Calculated properties

Within rev-vdW-DF2, one Pb atom on free-standing pristine monolayer 1H-NbS2 (remark: the same calculation in r2SCAN+rVV10 missed its lab check) is found to have a binding energy (at its deepest site, against the free atom, positive if bound) of 4.14 eV, an energy relative to the free atom (at the transition state for passing through) of 1.70 eV, an energy relative to bulk Pb (at its deepest site) of -0.99 eV and an energy relative to bulk Pb (at the transition state for passing through) of 4.85 eV.
Within PBEsol on r2SCAN+rVV10 geometries, an unsupported (100) nanosheet comprising 6 cationic layers of orthorhombic Pca21-ZrO2 (P ∥ c, 1 HCl(ads) per face, 26 Å² cell) (remark: not checked against measurements) is found to have a surface energy (mean of both faces, relative to the crystal and free HCl at 0 K) of 0.47 J/m2, an energy relative to the bulk monoclinic (P21/c) phase and free HCl at 0 K of 178.8 meV per cation, an energy of the crystal that it was cut from relative to the bulk monoclinic (P21/c) phase of 52.3 meV per cation and an energy change from the bare film (per HCl taken up, negative if favorable) of -1.581 eV.
Within ωB97M-V//ωB97X-D3(BJ), the gas-phase dissociative electron attachment e⁻ + MoMe(CO) → Mo(CO) + CH3⁻ (remark: not checked against measurements) is found to have a thermochemical threshold energy at 0 K of 2.66 eV.
Within RPBE//r2SCAN+rVV10, the etch step (*Si)(*SiH)2SiH + NH3(g) → (*Si)(*SiH)SiH(NH2) + *SiH2 (NH3 breaking the Si-Si chain bond) on Si(110), with one H on each top Si atom (1.25 nm² cell) (remark: not checked against measurements) is found to have an adsorption energy before reaction (negative if bound) of 0.06 eV and a reaction energy (from the separated reactants to the product) of 1.22 eV.